Calculations on Al20Cr2Zr (space group Fd-3m) with r2SCAN meta-GGA yield a root-mean-square Fermi velocity of 3.62 10⁵ m/s, a plasma frequency along a of 2.90 eV, a plasma frequency along b of 2.90 eV and a plasma frequency along c of 2.90 eV.

Calculations on Ni15Co2Tb2 (space group R-3m) with r2SCAN meta-GGA yield a root-mean-square Fermi velocity of 2.09 10⁵ m/s, a plasma frequency along a of 3.09 eV, a plasma frequency along b of 3.09 eV and a plasma frequency along c of 3.07 eV.

With r2SCAN meta-GGA, we obtain for E-phase NiTiSi a root-mean-square Fermi velocity of 2.32 10⁵ m/s, a plasma frequency along a of 0.88 eV, a plasma frequency along b of 1.23 eV and a plasma frequency along c of 0.96 eV.

With r2SCAN meta-GGA, we obtain for GaNi2Sc (space group P63/mmc) a root-mean-square Fermi velocity of 4.19 10⁵ m/s, a plasma frequency along a of 5.24 eV, a plasma frequency along b of 5.24 eV and a plasma frequency along c of 3.98 eV.

With r2SCAN meta-GGA, we obtain for Cu9BaGe4 (space group I4/mcm) a root-mean-square Fermi velocity of 5.86 10⁵ m/s, a plasma frequency along a of 3.40 eV, a plasma frequency along b of 3.40 eV and a plasma frequency along c of 2.99 eV.

With r2SCAN meta-GGA, we obtain for Co3CaSi2 (space group Imma) a root-mean-square Fermi velocity of 2.58 10⁵ m/s, a plasma frequency along a of 3.34 eV, a plasma frequency along b of 1.51 eV and a plasma frequency along c of 1.54 eV.

With r2SCAN meta-GGA, we obtain for Ir8Mn (space group I4/mmm) a root-mean-square Fermi velocity of 4.81 10⁵ m/s, a plasma frequency along a of 5.62 eV, a plasma frequency along b of 5.62 eV and a plasma frequency along c of 5.87 eV.

With r2SCAN meta-GGA, we obtain for AlGaFe (space group Pmmm) a root-mean-square Fermi velocity of 5.17 10⁵ m/s, a plasma frequency along a of 1.32 eV, a plasma frequency along b of 2.08 eV and a plasma frequency along c of 2.16 eV.

Calculations on Al7Ba2Si (space group P4mm) with r2SCAN meta-GGA yield a root-mean-square Fermi velocity of 7.18 10⁵ m/s, a plasma frequency along a of 4.56 eV, a plasma frequency along b of 4.56 eV and a plasma frequency along c of 1.66 eV.

Calculations on ZrMn4Al8 (space group I4/mmm) with r2SCAN meta-GGA yield a root-mean-square Fermi velocity of 3.61 10⁵ m/s, a plasma frequency along a of 3.48 eV, a plasma frequency along b of 3.48 eV and a plasma frequency along c of 3.00 eV.

With r2SCAN meta-GGA, we obtain for Cu3KSb2 (space group C2/m) a root-mean-square Fermi velocity of 5.68 10⁵ m/s, a plasma frequency along a of 2.98 eV, a plasma frequency along b of 5.28 eV and a plasma frequency along c of 2.16 eV.

Calculations on BaNi2Al9 (space group P6/mmm) with r2SCAN meta-GGA yield a root-mean-square Fermi velocity of 5.80 10⁵ m/s, a plasma frequency along a of 3.78 eV, a plasma frequency along b of 3.78 eV and a plasma frequency along c of 4.32 eV.

With r2SCAN meta-GGA, we obtain for Co4Fe5 (space group I4/mmm) a root-mean-square Fermi velocity of 6.73 10⁵ m/s, a plasma frequency along a of 6.67 eV, a plasma frequency along b of 6.67 eV and a plasma frequency along c of 6.75 eV.

With r2SCAN meta-GGA, we obtain for Ba2AgAl7 (space group P-4m2) a root-mean-square Fermi velocity of 5.57 10⁵ m/s, a plasma frequency along a of 3.93 eV, a plasma frequency along b of 3.93 eV and a plasma frequency along c of 2.39 eV.

Calculations on Al3Ta2Hf2 (space group P6/mmm) with r2SCAN meta-GGA yield a root-mean-square Fermi velocity of 3.87 10⁵ m/s, a plasma frequency along a of 3.54 eV, a plasma frequency along b of 3.54 eV and a plasma frequency along c of 2.70 eV.

Calculations on GaTaRh2 (space group I4/mmm) with r2SCAN meta-GGA yield a root-mean-square Fermi velocity of 4.16 10⁵ m/s, a plasma frequency along a of 1.87 eV, a plasma frequency along b of 1.87 eV and a plasma frequency along c of 4.47 eV.

Calculations on Ir2ScLu (space group P4/mmm) with r2SCAN meta-GGA yield a root-mean-square Fermi velocity of 6.62 10⁵ m/s, a plasma frequency along a of 3.89 eV, a plasma frequency along b of 3.89 eV and a plasma frequency along c of 5.25 eV.

With r2SCAN meta-GGA, we obtain for Al3MnHf2 (space group R-3m) a root-mean-square Fermi velocity of 2.15 10⁵ m/s.

With r2SCAN meta-GGA, we obtain for Al5Ca (space group Cmcm) a root-mean-square Fermi velocity of 7.11 10⁵ m/s, a plasma frequency along a of 5.78 eV, a plasma frequency along b of 2.65 eV and a plasma frequency along c of 5.67 eV.

Calculations on Ga4Co5Mn (space group P4/mmm) with r2SCAN meta-GGA yield a root-mean-square Fermi velocity of 4.41 10⁵ m/s, a plasma frequency along a of 4.50 eV, a plasma frequency along b of 4.50 eV and a plasma frequency along c of 2.31 eV.

With r2SCAN meta-GGA, we obtain for Al4CoPr (space group Pmma) a root-mean-square Fermi velocity of 3.31 10⁵ m/s, a plasma frequency along a of 1.98 eV, a plasma frequency along b of 1.75 eV and a plasma frequency along c of 2.06 eV.

Calculations on Co2Fe (space group I4/mmm) with r2SCAN meta-GGA yield a root-mean-square Fermi velocity of 6.04 10⁵ m/s, a plasma frequency along a of 7.30 eV, a plasma frequency along b of 7.30 eV and a plasma frequency along c of 7.01 eV.

With r2SCAN meta-GGA, we obtain for CuRh2Ti (space group P4/mmm) a root-mean-square Fermi velocity of 2.79 10⁵ m/s, a plasma frequency along a of 4.33 eV, a plasma frequency along b of 4.33 eV and a plasma frequency along c of 3.26 eV.

With r2SCAN meta-GGA, we obtain for Ga3Co4V (space group I4/mmm) a root-mean-square Fermi velocity of 3.37 10⁵ m/s, a plasma frequency along a of 4.21 eV, a plasma frequency along b of 4.21 eV and a plasma frequency along c of 1.21 eV.

Calculations on Nd3Ni6Ga2 (space group Im-3m) with r2SCAN meta-GGA yield a root-mean-square Fermi velocity of 1.86 10⁵ m/s, a plasma frequency along a of 2.04 eV, a plasma frequency along b of 2.04 eV and a plasma frequency along c of 2.04 eV.

With r2SCAN meta-GGA, we obtain for Al5Rh4Ta (space group P4/mmm) a root-mean-square Fermi velocity of 5.42 10⁵ m/s, a plasma frequency along a of 3.97 eV, a plasma frequency along b of 3.97 eV and a plasma frequency along c of 3.48 eV.

Calculations on Rh5Sc4Ca (space group P4/mmm) with r2SCAN meta-GGA yield a root-mean-square Fermi velocity of 7.09 10⁵ m/s, a plasma frequency along a of 4.32 eV, a plasma frequency along b of 4.32 eV and a plasma frequency along c of 4.76 eV.

Calculations on Ca2Rh12Sn7 (space group P-6) with r2SCAN meta-GGA yield a root-mean-square Fermi velocity of 1.90 10⁵ m/s, a plasma frequency along a of 1.63 eV, a plasma frequency along b of 1.63 eV and a plasma frequency along c of 2.04 eV.

Calculations on Co3U2Si (space group P63/mmc) with r2SCAN meta-GGA yield a root-mean-square Fermi velocity of 2.41 10⁵ m/s, a plasma frequency along a of 2.25 eV, a plasma frequency along b of 2.25 eV and a plasma frequency along c of 3.94 eV.

With r2SCAN meta-GGA, we obtain for Rh12Na2Si7 (space group P-6) a root-mean-square Fermi velocity of 1.86 10⁵ m/s, a plasma frequency along a of 1.74 eV, a plasma frequency along b of 1.74 eV and a plasma frequency along c of 1.70 eV.

Calculations on L21 MnCo2Si with r2SCAN meta-GGA yield a root-mean-square Fermi velocity of 6.00 10⁵ m/s, a plasma frequency along a of 4.86 eV, a plasma frequency along b of 4.86 eV and a plasma frequency along c of 4.86 eV.

Calculations on Ir5Mn (space group P2/m) with r2SCAN meta-GGA yield a root-mean-square Fermi velocity of 4.69 10⁵ m/s, a plasma frequency along a of 5.90 eV, a plasma frequency along b of 6.50 eV and a plasma frequency along c of 3.67 eV.